Computed values

Formula & System & Theory & Remark & Result \\
\hline
O interstitial in amorphous InGaZnO$_{4}$ (cooling rate 270 K/ps) & at a site where it rests at charge 0 as a peroxide ion, with O bonded to Zn at 2.00 Å, In at 2.09 Å, and O bonded to In at 2.12 Å, Zn at 2.27 Å, Zn at 2.32 Å & HSE06 hybrid DFT & a learned potential made the glass; not checked against measurements, and a related check on crystals missed; a single hole may be bound too weakly; one site in one model; includes a lasting rearrangement of the glass & (-/2-) level's depth below the conduction band minimum 1.22 eV; (-/2-) level relative to the valence band maximum 1.04 eV \\
self-trapped holes (a peroxide at charge +2) in amorphous Ga-Zn oxide (Ga:Zn = 1:2) & mean value for sites at the upper edge of the valence band & DD-PBE0 & a learned potential made the glass; not checked against measurements, and a related check on crystals missed & (2+/0) level's depth below the conduction band minimum 2.68 eV; (2+/0) level relative to the valence band maximum 1.27 eV \\